DFT results

With DFT-r2SCAN, we obtain for Bi3 Pb1 Tl4 in P3m1 a room-temperature resistivity of 164.0 micro-ohm cm. With DFT-r2SCAN, we obtain for In5ON4 in P-3m1 a magnetic moment of 0.00 μB per atom. With DFT-HSE06, we obtain for K2 Li4 Lu4 O9 in C2/m a calculated smallest direct gap of 5.29 eV, a density ρ of 6.46 g/cm3 and an energy above the lowest-energy combination of other phases of 14 meV/atom. With DFT-r2SCAN, we obtain for Ga2 N4 Zn1 Zr1 in P3m1 a bulk modulus of 193 GPa. Calculations on L10 PdZn in P4/mmm with DFT-r2SCAN yield an E_form of -0.59 eV per atom. Calculations on S4 Sc3 in Pm-3m (spin-orbit: if heavy) with DFT-r2SCAN yield an electrical resistivity due to phonon scattering at 300 K in the direction of highest conductivity (r²SCAN plus any spin-orbit coupling correction) of 22.62 micro-ohm cm, a r2SCAN electrical resistivity anisotropy ratio (max/min, including any SOC correction) of 1.00, a phonon-limited resistivity at 77 K from the Ziman formula (r2SCAN, including any spin-orbit correction) of 1.82 micro-ohm cm, a r2SCAN phonon-limited temperature coefficient of resistivity α at 300 K with any correction for spin-orbit coupling of 0.405 % per K, an electron transport relaxation time τtr at 300 K (Drude model, r2SCAN, incl. any SOC correction) of 15.0 fs and a plasma energy ħω_p (r2SCAN) of 3.80 eV. Calculations on C15 TaCr2 with DFT (LDA) yield a magnetic moment of 0.00 μB per atom. With DFT-r2SCAN, we obtain for a (110) slab of Cd1 Si1 Te4 Tl2 in I-42m an E_surf of 0.15 J/m2.